First-principles data

Compound & Symmetry & System & Method & Remark & Magnetization M [μ_B/atom] & experiment \\
\hline
CrVZrN3 & P3m1 & +0.75% equibiaxial strain in (0001) & OFR2 & doubtful & 0.21 & - \\
MnRhCoAl & P4_2/mmc & - & LDA & - & 1.01 & - \\
CaMn2P2 & P-3m1 & - & PBEsol+SOC & - & 0.68 & - \\
BaFePtO6 & P-31c & ↑↓↑↓ spin stacking of (0001) planes & HSE & doubtful & 0.00 & - \\
Mn3CoMoGe3 & P6_322 & - & GGA-PBEsol & - & 1.30 & - \\
Y3VCo8 & R3m & - & mBEEF & - & 0.91 & - \\
TiV3S5Te3 & P3m1 & - & r2SCAN+D3(BJ) & - & 0.25 & - \\
Co5B2 & C2/c & - & LDA & - & 0.66 & - \\
VZrS2Se2 & P-3m1 & at 1 GPa & revTPSS & - & 0.17 & - \\
PtCoSn & C2/m & constrained to the PtCoGa lattice & LDA & - & 0.06 & - \\
Ru3AlCo3 & R3m & - & GGA-PBEsol & not the ground state & 0.53 & - \\
Co3Ga2 & P4/mmm & - & GGA-PBEsol & doubtful & 0.41 & - \\
CrSiO3 & Pmma & - & HSE & not the ground state & 0.80 & - \\
Pb4MnSe2Te3 & I4mm & -1.2% biaxial strain in the (001) plane & WC & not the ground state & 0.50 & - \\
NpOs2 & Fd-3m & - & HSE & - & 0.00 & saturation moment per atom 0.13 μB (Laves) \\
TiAlO3 & Pnma & - & GGA-PBEsol & - & 0.20 & - \\
FeCuGa2 & P4/mmm & - & GGA-PBEsol & - & 0.39 & - \\
ReRh5Ni2 & I4/mmm & - & r²SCAN & - & 0.22 & - \\
MnPtCo2 & P4/mmm & - & r²SCAN & - & 1.93 & - \\
MnNi2 & P2_1/m & - & HSE12s & doubtful: the cells may be in different spin or electronic states, so their differences needn't come from the stated change & 0.50 & - \\
NbMnFeGa & P-43m & - & HISS & - & 1.27 & - \\
CuMnGaS3 & P1 & spin spiral with a rotation angle of 90° & GGA-PBEsol & - & 0.00 & - \\
ordered Mn3Si0.5Ge0.5C & I-42m & - & BEEF-vdW & - & 1.20 & - \\
Ti2TaV3C4 & P-3m1 & at a pressure of 8 GPa & HISS & doubtful: the cell isn't fully relaxed & 0.29 & - \\